Computed values

When AuLiF4 (C2/c, #15) is calculated with r2SCAN, the density is 6.22 g/cc, the energy above the lowest-energy combination of other phases is 30 meV per atom and the cohesive energy of the solid is 3.31 eV per atom.

We ran r2SCAN, harmonic on rock-salt LaTe (Fm-3m, #225) and found that its minimum optical phonon frequency at q = 0 (r2SCAN, imaginary given as negative) is 148 cm⁻¹, its highest zone-centre mode frequency from r²SCAN, neglecting LO–TO splitting is 148 cm⁻¹, its lowest wavenumber of the cell-doubling phonons calculated with r2SCAN (negative if imaginary) is 47 cm⁻¹, its largest-magnitude imaginary frequency in the r2SCAN phonon spectrum (shown as negative, 0 if none) is 0 cm⁻¹, its r²SCAN maximum phonon frequency ω_max is 148 cm⁻¹ and its r2SCAN phonon frequency averaged over all modes is 98 cm⁻¹.

We ran r2SCAN on TaGdNaKO5 (P4/nmm, #129) and found that its E_form is -2.97 eV per atom.

When TmPt3Ag2 (R3m) is calculated with r2SCAN, the V/N is 17.9 A^3/atom.

When Na2CdCl4 (I-42d) is calculated with r2SCAN+rVV10, the E_form is -1.80 eV per atom.

We ran r2SCAN+rVV10 on NdTcB2O8 (P21/c) (no spin) and found that its density is 3.93 g/cc.

When AlAuTe2 (I-42d, #122) is calculated with r2SCAN+rVV10, the V/N is 29.6 A^3/atom.

We ran HSE06 on Ac3Rb2AsS4 (P63/mmc, #194) and found that its computed smallest valence-to-conduction band separation at the same k-point is 2.08 eV.

When NaMn2O4 (Pnma) is calculated with r2SCAN, the V/N is 10.0 A^3/atom.

When LaLu2BiO6 (Pmc21) is calculated with r2SCAN with spin-orbit coupling, the r2SCAN spin splitting at the valence band maximum is 18 meV, the r2SCAN Rashba coefficient α_R at the valence band maximum is 0.15 eV Å, the fraction of the valence-band-edge spin texture along a single axis (r2SCAN) is 100 %, the conduction-band-edge spin splitting calculated with r²SCAN is 10 meV and the r²SCAN conduction-band-edge Rashba constant is 0.13 eV Å.

We ran r2SCAN on WNiHg2O6 (Imm2, #44) and found that its V/N is 13.1 A^3/atom.

When TaLaBa2O6 (C2/m, #12) is calculated with r2SCAN, the density is 7.08 g/cc and the energy above the lowest-energy combination of other phases is -33 meV per atom.

We ran r2SCAN on CuCo2O4 (R3m) and found that its E_form is -1.14 eV per atom.

When VBr2 (P-3m1) is calculated with HSE06+D3, the computed energy gap is 3.99 eV.

We ran r2SCAN on BaPdP2 (I4/mmm) (no spin) and found that its bulk modulus B_0 is 60 GPa.

When RbZn2(BO3)Cl2 (R32) is calculated with HSE06, the computed smallest valence-to-conduction band separation at the same k-point is 5.97 eV.